DFT results

When TiNbO<sub>4</sub>(010) surface (Cmmm, No. 65) (13.6 Å thick) is calculated with GGA-PBE, the electronic density of states near the Fermi level (within about 0.2 eV) is 0.590 states/eV per atom.
We ran GGA-PBE on MoMn (Cmmm, No. 65) and found that its electronic density of states near the Fermi level (within about 0.2 eV) is 0.939 states/eV per atom, its mean Fermi velocity ⟨v<sub>F</sub>⟩ is 4.376 10⁵ m/s, its spin polarization P close to the Fermi level is 36.44 % and its highest spin magnetic moment among all atomic sites is 1.802 μB.
We ran GGA-PBEsol on Hf<sub>4</sub>TiN<sub>5</sub>(110) surface (I4/mmm, No. 139) (4.5 Å thick) and found that its electronic density of states near the Fermi level (within about 0.2 eV) is 0.477 states/eV per atom.
We ran LDA on TiW<sub>6</sub> (C2/m, No. 12) and found that its electronic density of states near the Fermi level (within about 0.2 eV) is 0.486 states/eV per atom.
We ran GGA-PBE on a (110) film of YPbPS (about 12 Å thick (on the ordered crystal's own axes), with In for the outermost Y) and found that its electronic density of states near the Fermi level (within about 0.2 eV) is 0.251 states/eV per atom.
When tetragonal WSi<sub>2</sub>(100) surface (I4/mmm, No. 139) (6.5 Å thick) is calculated with GGA-PBE, the electronic density of states near the Fermi level (within about 0.2 eV) is 0.711 states/eV per atom.
We ran GGA-PBEsol on hcp Cs(0001) surface (4.4 Å thick) and found that its electronic density of states near the Fermi level (within about 0.2 eV) is 1.103 states/eV per atom.
We ran GGA-PBE on bcc In(111) surface (14.3 Å thick) (remark: doubtful) and found that its electronic density of states near the Fermi level (within about 0.2 eV) is 0.430 states/eV per atom.
We ran rev-vdW-DF2 on a (10-10)-oriented film of Sc<sub>2</sub>VN<sub>3</sub> (slab thickness ca. 8 Å, Miller indices {211} in the underlying cubic lattice, Lu substitution at the outermost Sc positions) and found that its electronic density of states near the Fermi level (within about 0.2 eV) is 0.401 states/eV per atom, its spin polarization P close to the Fermi level is 36.05 % and its highest spin magnetic moment among all atomic sites is 0.264 μB.
We ran r²SCAN+SOC on VNbN<sub>2</sub>(110) surface (Cmc2<sub>1</sub>, No. 36) (3.9 Å thick) and found that its electronic density of states near the Fermi level (within about 0.2 eV) is 0.805 states/eV per atom.
We ran GGA-PBEsol on ZrSnSe<sub>4</sub> (P2/m, No. 10) and found that its electronic density of states near the Fermi level (within about 0.2 eV) is 0.263 states/eV per atom.
We ran GGA-PBEsol on Hf<sub>2</sub>Ag(100) surface (I4/mmm, No. 139) (6.4 Å thick) and found that its electronic density of states near the Fermi level (within about 0.2 eV) is 1.269 states/eV per atom.
We ran RPBE on a sheet of Mo2V2Se3Te5 (Pm) (2 layers) and found that its electronic density of states near the Fermi level (within about 0.2 eV) is 0.499 states/eV per atom.
We ran PBE+D3(BJ) on SrAg<sub>2</sub>AlSb (I4mm, No. 107) and found that its electronic density of states near the Fermi level (within about 0.2 eV) is 0.283 states/eV per atom.
When Ti<sub>2</sub>PBr(11-20) surface (P-6m2, No. 187) (8.4 Å thick) is calculated with GGA-PBE, the electronic density of states near the Fermi level (within about 0.2 eV) is 0.782 states/eV per atom.
We ran GGA-PBE on MoC(10-10) surface (P6<sub>3</sub>/mmc, No. 194) (10.0 Å thick) and found that its electronic density of states near the Fermi level (within about 0.2 eV) is 0.413 states/eV per atom.
We ran GGA-PBEsol on HfZrN<sub>2</sub>(11-20) surface (P-6m2, No. 187) (4.8 Å thick) and found that its electronic density of states near the Fermi level (within about 0.2 eV) is 0.658 states/eV per atom.
When IrCuAl<sub>4</sub>(100) surface (I422, No. 97) (6.1 Å thick) is calculated with vdW-DF-cx, the electronic density of states near the Fermi level (within about 0.2 eV) is 0.395 states/eV per atom.
When TiNiSi<sub>4</sub>(11-20) surface (R-3m, No. 166) (3.6 Å thick) is calculated with r²SCAN, the electronic density of states near the Fermi level (within about 0.2 eV) is 0.419 states/eV per atom.
We ran AM05 on the (0001) surface of Mg3Au (P63/mmc) (12.8 Å film) and found that its electronic density of states near the Fermi level (within about 0.2 eV) is 0.343 states/eV per atom.
When cubic TaC is calculated with revPBE, the electronic density of states near the Fermi level (within about 0.2 eV) is 0.311 states/eV per atom and the mean Fermi velocity ⟨v<sub>F</sub>⟩ is 9.672 10⁵ m/s.
When the (11-20) surface of LiSn2As2 (R-3m) (8.0 Å film) is calculated with PW91, the electronic density of states near the Fermi level (within about 0.2 eV) is 0.298 states/eV per atom.
When PdTaNbSe<sub>6</sub> (Cm, No. 8) is calculated with GGA-PBE, the electronic density of states near the Fermi level (within about 0.2 eV) is 0.185 states/eV per atom.
We ran GGA-PBEsol on SrNi<sub>2</sub>Ge<sub>2</sub> (I4/mmm, No. 139) and found that its electronic density of states near the Fermi level (within about 0.2 eV) is 0.634 states/eV per atom.